Tl2HgBr2Cl2 (C2/m, #12)
functional: r2SCAN+rVV10
electron density of states mass: 0.73 m_e
effective density of conduction states at 300 K: 1.6e+19 per cm³
distance to the next conduction band: 2.22 eV
hole mass: 0.97 m_e
hole density of states mass: 1.4 m_e
effective density of valence states at 300 K: 3.9e+19 per cm³

kurgantaite (SrCaB5O9Cl·H2O)
functional: DFT-r2SCAN
electron density of states mass: 0.55 m_e
effective density of conduction states at 300 K: 1e+19 per cm³
distance to the next conduction band: 1.00 eV
hole mass: 4.5 m_e
hole density of states mass: 6.6 m_e
effective density of valence states at 300 K: 4.3e+20 per cm³

lanthanum titanium oxide (LaTi3O7) (P21/m, #11)
functional: r2SCAN+U
electron density of states mass: 6.3 m_e
effective density of conduction states at 300 K: 4e+20 per cm³
distance to the next conduction band of its spin: 0.00 eV
hole mass: 14 m_e
hole density of states mass: 11 m_e
effective density of valence states at 300 K: 9.5e+20 per cm³

cesium yttrium scandium telluride (Cs2YScTe4) (P2/m, #10)
functional: r2SCAN+rVV10
electron density of states mass: 1.2 m_e
effective density of conduction states at 300 K: 3.3e+19 per cm³
distance to the next conduction band: 0.01 eV
hole mass: 0.50 m_e
hole density of states mass: 1.0 m_e
effective density of valence states at 300 K: 2.7e+19 per cm³

MgAl2O4 (Cmcm)
functional: DFT-r2SCAN
electron density of states mass: 0.38 m_e
effective density of conduction states at 300 K: 6e+18 per cm³
distance to the next conduction band: 1.87 eV
hole mass: 1.9 m_e
hole density of states mass: 4.2 m_e
effective density of valence states at 300 K: 2.1e+20 per cm³

CaAl2SiO6 (C2/c, #15)
functional: DFT-r2SCAN
electron density of states mass: 0.48 m_e
effective density of conduction states at 300 K: 8.4e+18 per cm³
distance to the next conduction band: 2.22 eV
hole mass: 3.5 m_e
hole density of states mass: 3.7 m_e
effective density of valence states at 300 K: 1.8e+20 per cm³

C20H12Cl4N2O2 (P-1)
functional: r2SCAN+rVV10
electron density of states mass: 3.0 m_e
effective density of conduction states at 300 K: 1.3e+20 per cm³
distance to the next conduction band: 0.25 eV
hole mass: 5.8 m_e
hole density of states mass: 9.3 m_e
effective density of valence states at 300 K: 7.1e+20 per cm³

Cs2H2P2O7 (C2/c, #15)
functional: DFT-r2SCAN
electron density of states mass: 0.47 m_e
effective density of conduction states at 300 K: 8.2e+18 per cm³
distance to the next conduction band: 1.08 eV
hole mass: 13 m_e
hole density of states mass: 14 m_e
effective density of valence states at 300 K: 1.3e+21 per cm³

cobalt gold fluoride (CoAu2F8) (P21/c, #14)
functional: r2SCAN+U
electron density of states mass: 6.1 m_e
effective density of conduction states at 300 K: 3.8e+20 per cm³
distance to the next conduction band of its spin: 0.00 eV
hole density of states mass: 21 m_e
effective density of valence states at 300 K: 2.3e+21 per cm³
distance to the next valence band of its spin: 0.08 eV

Sm2Mn3Sb4S12 (P-1, #2)
functional: DFT-r2SCAN
electron density of states mass: 0.86 m_e
effective density of conduction states at 300 K: 2e+19 per cm³
distance to the next conduction band of its spin: 0.07 eV
hole mass: 2.1 m_e
hole density of states mass: 2.5 m_e
effective density of valence states at 300 K: 1e+20 per cm³

Sr2P7I (P213, #198)
functional: r2SCAN+rVV10
electron density of states mass: 7.9 m_e
effective density of conduction states at 300 K: 5.6e+20 per cm³
distance to the next conduction band: 0.00 eV
hole mass: 2.9 m_e
hole density of states mass: 6.2 m_e
effective density of valence states at 300 K: 3.8e+20 per cm³

cesium potassium gallium bromide (CsKGa2Br8) (R-3, #148)
functional: r2SCAN+rVV10
electron density of states mass: 0.54 m_e
effective density of conduction states at 300 K: 9.9e+18 per cm³
distance to the next conduction band: 0.45 eV
hole mass: 8.1 m_e
hole density of states mass: 8.9 m_e
effective density of valence states at 300 K: 6.7e+20 per cm³